{"compound": "an O vacancy with added N near the interface of amorphous SiO2 on amorphous InGaZnO4 (model 2)", "system": "1.2 Å into the amorphous InGaZnO4 from interface 1", "method": "hybrid DFT (HSE06)", "remark": "one site in one model; the defect moves or rebonds away from this site; a nearby site is lower; a lower structure may be missing; not checked against measurements", "passivation reaction energy (negative if exothermic) exchanging atoms with N2 molecules (Fermi level at mid-gap of amorphous InGaZnO4) [eV]": 3.04, "passivation reaction energy (negative if exothermic) from NH3, releasing 3/2 H2 (Fermi level at mid-gap of amorphous InGaZnO4) [eV]": 4.16}
{"compound": "oxygen vacancy with incorporated nitrogen near the interface between amorphous HfO2 and the amorphous InGa3Zn2O8 beneath it", "system": "6.3 Å into the amorphous InGa3Zn2O8 from interface 1", "method": "hybrid DFT (HSE06)", "remark": "one site in one model; a nearby site is lower; a lower state of another sort isn't counted; a lower structure may be missing; not checked against measurements", "passivation reaction energy (negative if exothermic) exchanging atoms with N2 molecules (Fermi level at mid-gap of amorphous InGa3Zn2O8) [eV]": 1.86, "passivation reaction energy (negative if exothermic) from NH3, releasing 3/2 H2 (Fermi level at mid-gap of amorphous InGa3Zn2O8) [eV]": 2.97}
{"compound": "oxygen vacancy with incorporated nitrogen near the interface between amorphous Al2O3 and the amorphous InGaZnO4 beneath it", "system": "0.4 Å into the amorphous Al2O3 from interface 2", "method": "hybrid DFT (HSE06)", "remark": "one site in one model; includes a wider rearrangement of the stack; an unsure charge correction; a lower structure may be missing; not checked against measurements", "passivation reaction energy (negative if exothermic) exchanging atoms with N2 molecules (Fermi level at mid-gap of amorphous InGaZnO4) [eV]": 1.54, "passivation reaction energy (negative if exothermic) from NH3, releasing 3/2 H2 (Fermi level at mid-gap of amorphous InGaZnO4) [eV]": 2.65}